Computed values

| Crystal | Symmetry | Method | Elastic constant C11 [GPa] | Elastic constant C12 [GPa] | Elastic constant C13 [GPa] | Elastic constant C33 [GPa] | Elastic constant C44 [GPa] | Elastic constant C66 [GPa] |
|---|---|---|---|---|---|---|---|---|
| Y6MgZn | I4/mmm | r2SCAN | 79.6 | 18.4 | 34.3 | 58.8 | 41.9 | 29.6 |